Calculated properties

interstitial O in a stack of amorphous Al2O3 between TiN(001) electrodes, 2.1 Å inside the electrode from interface 1, 8.6×10¹³ per cm² | LAK (remark: one site in one model; the defect moves or rebonds away from this site) | Bader charge of the O atom: -1.47 e
reaction of H2O2 with Sc(OH)2(H2O)–OSc(OH)2(H2O) (model compound for Sc2O3) in water that cleaves the Sc–O linkage but not the reagent's O–O bond, pathway with the entering group first bound to the metal, at 1 M etchant with 3 more explicit waters | ωB97M-V/SMD//B3LYP-D4 (remark: this method missed its lab check; the metal has fewer neighbors than in many solids, so may react far more easily than its film; the metal may hold too few waters; ωB97M-V's barriers on metals are below measured ones; forms with a further bridge, which can be much lower, were left out) | gas-phase electronic energy term in the Gibbs free energy barrier ΔG‡ at 25 °C: -8.1 kJ/mol | contribution of implicit solvation to the free energy of activation at 25 °C: 49.3 kJ/mol | ΔZPE term of the free-energy barrier ΔG‡ at 25 °C: 2.6 kJ/mol | finite-temperature enthalpy correction to the Gibbs free energy barrier (without ZPVE) at 25 °C: -5.6 kJ/mol | entropic component of the activation free energy (−TΔS, 25 °C): 11.4 kJ/mol
TaN (P-6m2), Rh migration by the vacancy mechanism, on N's site, paired with a vacancy of N | optB86b-vdW on r2SCAN geometries (remark: not checked against measurements; activation energies built on it missed their lab check) | in-plane migration barrier, (001) plane: 3.84 eV | upper bound on the migration barrier for three-dimensional diffusion: 4.53 eV | peak energy of the highest impurity–vacancy exchange step, measured from the most strongly bound impurity–vacancy pair: 3.84 eV
H-terminated Si(111) (one H per surface Si atom), recoil ejection of SiH from the surface, single MD trajectory, SiH launched as one body with 10.3 eV at 50° to the outward normal in a random unobstructed azimuth, anchored by 3 Si-Si bonds, Si 1.50 Å under the highest atom, 1.15 nm² cell, 0 K | r2SCAN molecular dynamics | potential energy change at 117.46 fs: 7.29 eV | potential energy change at 156.97 fs: 7.49 eV | potential energy change at 212.06 fs: 7.59 eV
S substituting for Ni at the coincidence interface of NiAl(110) with N-terminated wurtzite AlN(000-1), one solute atom per 0.93 nm², matched at 8:11 surface cells, rotated by 12.4°, AlN strained by 3.7% and -2.7% | r2SCAN (remark: this method missed its lab check; an idealized interface, with no sites tried inside the AlN; the conductor would break within itself first) | ΔW_sep per solute atom (Rice-Wang), solute on the NiAl fracture surface, negative for embrittlement: -0.76 eV | areal change in work of separation caused by the solute (negative if embrittling), solute on the NiAl fracture surface: -0.13 J m-2
rutile SnO2, diffusion of Sn-site Hf via Sn vacancies, path: the lowest for long-range travel along one line, charge -4 | r2SCAN (remark: depends on the cell's size; not checked against measurements) | minimum eigenvalue of ΔP_ij = P_ij(saddle) − ⟨P_ij(ground state)⟩, averaged over orientations, P being the elastic dipole tensor (positive for expansion): -10.9 eV | middle eigenvalue of ΔP = P_saddle − ⟨P_ground state⟩, with ⟨ ⟩ the average over orientations (positive for lattice expansion): -3.9 eV | largest eigenvalue of ΔP_ij = P_ij(saddle) − ⟨P_ij(ground state)⟩ averaged over orientations (positive for lattice expansion): 15.7 eV
interstitial H near the interface of amorphous La2O3 on amorphous SiO2, 2.4 Å into the amorphous SiO2 from interface 1, bonded to 1 O at charge +1, bonded to 1 Si at charge -1 | HSE06 (remark: one site in one model; a metastable level; this method missed its lab check; includes rebonding) | ΔQ (+1/0): 4.2 amu^½ Å
aqueous Ga(OH)2(H2O)-OGa(OH)2(H2O) + H3PO4 reaction (Ga–O cleavage, Ga2O3 cluster model), pathway with the entering group first bound to the metal, at 1 M etchant with 3 more explicit waters | B3LYP-D4/C-PCM (remark: this method missed its lab check; the metal has fewer neighbors than in many solids, so may react far more easily than its film; the metal may hold too few waters; ωB97M-V's barriers on metals are below measured ones; forms with a further bridge, which can be much lower, were left out) | Gibbs energy change at 25 °C on going from the structure at the foot of the ωB97M-V barrier to the one at its top: 16.8 kJ/mol
gas-phase addition Mo((CH3)3CN)2Cl2 + H2O → Mo((CH3)3CNH)((CH3)3CN)(OH)Cl2 | ωB97M-V//ωB97X-D3(BJ) | κ_Eckart (highest TS, 100 °C): 4.6 | κ_Eckart (highest TS, 200 °C): 2.5 | κ_Eckart (highest TS, 300 °C): 1.8 | κ_Eckart (highest TS, 400 °C): 1.5
non-crystalline InGaZnO4, Zn atom (bonded to 4 O; 3.65 Å from the defect) at an O vacancy holding one H (charge -1; as H on metal; the missing O was bonded to 2 Ga and 1 Zn; nearest metals Ga at 1.5 Å, Ga at 1.5 Å, Zn at 2.0 Å, Zn at 3.8 Å and In at 3.8 Å) | r2SCAN (remark: such values missed their lab check; a learned potential made the glass; metals trap two of the electrons, and in HSE06 such forms are almost never as stable as charge +1) | C_Q (e²qQ/h) of ⁶⁷Zn: -12.3 MHz | quadrupole asymmetry parameter η: 0.16
water attack that cleaves the Mo–N bond of the oxidized molybdenum nitride surface model MoO2(OH)-NHMoO2OH in an aqueous medium, hydrolysis in pure water, 3 additional explicit water molecules | ωB97M-V/SMD//B3LYP-D4 (remark: this method missed its lab check; the metal has fewer neighbors than in many solids, so may react far more easily than its film; the metal may hold too few waters; ωB97M-V's barriers on metals are below measured ones; forms with a further bridge, which can be much lower, were left out) | gas-phase electronic energy term in the Gibbs free energy barrier ΔG‡ at 25 °C: -17.3 kJ/mol | contribution of implicit solvation to the free energy of activation at 25 °C: 53.7 kJ/mol | ΔZPE term of the free-energy barrier ΔG‡ at 25 °C: -12.8 kJ/mol | finite-temperature enthalpy correction to the Gibbs free energy barrier (without ZPVE) at 25 °C: -1.5 kJ/mol | entropic component of the activation free energy (−TΔS, 25 °C): 1.5 kJ/mol
α-cristobalite SiO2(101) with 4.9 single silanols per nm², N atom (in a molecule with no bond to the surface; bonded to H and 2 C; accepting an H bond from O, donating an H bond to O) of intact adsorbed HNEtMe, coverage 0.61 per nm² | r2SCAN ΔSCF on r2SCAN+rVV10 geometries (remark: its lab check passed, but had no case like this; at best metastable, as a reacted form is lower) | N 1s BE (vs. E_vac of the adsorbate-free surface, one-point calibration to experiment): 405.43 eV
cyclo[CCCH2CHCCHCH2CH] adsorbed on Pt(111) | r2SCAN+rVV10//rev-vdW-DF2 (remark: the same calculation in rev-vdW-DF2 missed its lab check) | formation energy referenced to gas-phase CH4 and H2: 8.52 eV
gaseous Sn(tBu)(NMe2)2, name: (tert-butyl)bis(dimethylamido)tin | binary-encounter-Bethe (BEB) theory on G0W0 levels//ωB97X-D3(BJ) (remark: this method missed its lab check) | maximum of the total ionization cross section σ_ion(E) for electron collisions: 34.6 Å²
amorphous In-Ga mixed oxide with a molar In-to-Ga ratio of 2:1, hydroxyl's O at interstitial H (charge +1) | r2SCAN with a full core hole (remark: such values missed their lab check; a learned potential made the glass; some sites include a lasting rearrangement of the glass) | onset energy E_onset of the O K absorption edge at 0.25 Mb (average of the 11 sites with a first coordination shell of 3 In, 1 eV broadening, calibrated against the measured ZnO peak): 533.33 eV | average O K-edge NEXAFS onset energy (3 sites each bonded to 1 In and 1 Ga, 0.25 Mb cross-section criterion, 1 eV broadening, aligned using the experimental ZnO peak): 533.45 eV | average O K-edge NEXAFS onset energy (7 sites each bonded to 1 In and 2 Ga, 0.25 Mb cross-section criterion, 1 eV broadening, aligned using the experimental ZnO peak): 533.96 eV | E_centroid (O K-edge XAS, 528–548 eV, 1 eV broadening, calibrated to expt. ZnO peak, avg. of 33 sites): 539.43 eV | centre of gravity of the oxygen K-edge X-ray absorption from 528 to 548 eV, with 1 eV broadening and the energy scale set by the measured ZnO peak, smallest of 33 site values: 538.80 eV | highest of 33 site-resolved oxygen K-edge absorption centroids (taken from 528 to 548 eV, spectra broadened by 1 eV and calibrated to the experimental ZnO peak): 540.15 eV
a shorted capacitor of polar (Pca21) Hf0.5Zr0.5O2 (111) between Pt(111) electrodes, 6 cation planes thick, ordered alloy, fcc Pt strained to fit the film, abrupt single-domain model, polarization counted from cubic fluorite, with Y in place of all the outermost cations and 1/2 O removed for each outermost cation at its top interface, polarized away from the top interface, at the interface that the polarization points away from | r2SCAN+rVV10 (remark: not checked against measurements; the film reconstructed here) | areal density of O(film)–Pt(electrode) contacts: 6.6 per nm² | length of the shortest contact between oxygen in the film and platinum in the electrode: 2.01 angstrom | avg. contact length, film O to electrode Pt: 2.09 angstrom | areal density of Y(film)–Pt(electrode) contacts: 35.3 per nm² | length of the shortest contact between yttrium in the film and platinum in the electrode: 3.04 angstrom | avg. contact length, film Y to electrode Pt: 3.52 angstrom
amorphous In-Ga mixed oxide with a molar In-to-Ga ratio of 3:1, O atom (bonded to 3 In; 3.43 Å from the defect) at an O vacancy holding two H (charge 0; as two H on metals; the missing O was bonded to 3 In and 1 Ga; nearest metals In at 2.1 Å, Ga at 2.2 Å, In at 2.3 Å, In at 2.4 Å and In at 3.3 Å) | r2SCAN (remark: not checked against measurements; a learned potential made the glass; with the core hole its sign may differ) | O 1s BE shift (initial state only) vs. mean O BE of the defect-free film: -0.57 eV | initial-state ΔBE(O 1s) vs. the same atom without the defect: 0.06 eV
ordered Hf0.5Zr0.5O2 (Pc, No. 7), Ta atom occupying a Hf lattice site paired with a Mg atom occupying a Hf lattice site, polar orthorhombic phase, Hf and Zr in alternate (001) planes, charge 0, spin 1/2, about C1 symmetry, nucleus: O with 2 Zr at 2.05 to 2.13 Å and 1 Hf at 2.15 Å, 2.8 Å from the atom with the most spin | HSE06 | ¹⁷O isotropic hyperfine coupling constant: -5.14 MHz | ¹⁷O anisotropic HFCC A_aniso (A∥ = A_iso + 2A_aniso): -3.98 MHz | ¹⁷O NQCC: 2.17 MHz | η: 0.76 | net spin within the atom's Voronoi cell: 0.020 electrons | site-projected net spin of s character (PAW sphere): 0.001 electrons
Cr/1H-MoSe2 free-standing monolayer with a four-Se vacancy cluster made of two adjacent empty columns (one Cr atom) | r2SCAN+rVV10 (remark: not checked against measurements; assumes that the spin changes freely; leaving the opening costs more) | permeation barrier across the sheet, referenced to the landing site: 0.24 eV | ΔE‡ for passage through the sheet from the most stable site: 0.34 eV
reaction Ti(CH3CH(CH3)O)4* → Ti(CH3CH(CH3)O)3(CH3C(CH3)O)* + H* on Si-terminated C54-TiSi2(111) precovered with 7.7 CH3 per nm², periodic surface cell of 1.82 square nanometres | harmonic transition-state theory on optB88-vdW//rev-vdW-DF2 (remark: the same calculation in rev-vdW-DF2 missed its lab check on clean surfaces' barriers; the surface itself rearranges; an adsorbed state may be short-lived; a lower path may have been missed; may be too fast, as any rise to the separated fragments isn't counted) | log10(k_f/s⁻¹) at 200 °C: -7.9 | log10(k_f/s⁻¹) at 300 °C: -4.2 | log10(k_f/s⁻¹) at 400 °C: -1.7
CuCl adsorbed on Al/Cu-terminated η2-CuAl(001) (axes b < c < a) | r2SCAN+rVV10//rev-vdW-DF2 (remark: the same calculation in rev-vdW-DF2 missed its lab check on binding energies) | Gibbs free energy change on adsorption (harmonic) at 200 °C and 10 Pa: -2.67 eV | Gibbs free energy change on adsorption (harmonic) at 300 °C and 10 Pa: -2.43 eV | Gibbs free energy change on adsorption (harmonic) at 400 °C and 10 Pa: -2.19 eV
gas-phase TS for protolytic formation of Sn(CH3)2(NH2)2 from Sn(CH3)3(NH2) and NH3 with release of CH4, reaction path with spin multiplicity 1 | ωB97X-D3(BJ) | incipient H–C bond distance: 1.57 angstrom | Mayer bond order of the forming H-C bond: 0.44
4H-SiC (P63mc), interstitial Pt, 4H polytype, neutral, 1e20 defects/cm³, averaged over directions | PBEsol (partly with r2SCAN force constants) + T-matrix and Boltzmann transport (remark: the same calculation in r2SCAN missed its lab check; from a small supercell, whose images affect the defect strongly) | phonon thermal conductivity at 300 K including only the defect's force-constant perturbation and not its mass: 150 W/mK
adatom of vanadium on free-standing monolayer 2H-MoS2 | HSE06 (remark: a charge is only barely stable) | equilibrium charge state at midgap: 1 e | highest stable charge state: 2 e | lowest thermodynamically stable charge state: 0.00 e